DFT results

Calculations on CsKInBi [R3m] (under 1 GPa pressure) with AK13 yield a mean electron effective mass of 0.59 electron masses.

Calculations on AgIn₃As₂S₂ [P-4m2] with PET-MAD-S 1.6 (machine-learned potential) (remark: without LO-TO splitting) yield a highest zone-center phonon frequency of 281 cm⁻¹.

Calculations on Co3Cu [P-6m2] (-0.8% biaxial strain in the (0001) plane) with MEAM (force field) yield a volume of 11.2 Å³ per atom.

With GGA-PBEsol, we obtain for Pd₈InSn₂ [C2/m] a density of 11.35 g/cm³, a mean distance to the nearest neighbour of 2.672 Å, a lattice constant a of 14.31 Å, a lattice constant b of 4.085 Å, a lattice constant c of 6.349 Å and a β of the conventional cell of 108.4 °.

Calculations on Co₂Sn₃ [P-3m1] with r²SCAN yield a density of 8.973 g/cm³, a mean distance to the nearest neighbour of 2.625 Å, a lattice constant a of 4.400 Å, a lattice constant c of 5.233 Å and a mean distance from the Sn site to its first shell of neighbours of 2.843 Å.

With rVV10, we obtain for TiSnSe₂Te₂ [P2/m] (remark: without LO-TO splitting) a highest zone-center phonon frequency of 243 cm⁻¹.

Calculations on ZrPt₆Ag [P4/mmm] ((001) biaxial strain, ε = +1.2%) with r²SCAN yield a volume of 16.1 Å³ per atom.

With DD-PBE0, we obtain for gallium dibromide [C2/m] (under 6 GPa pressure) a theoretical band gap of 3.74 eV.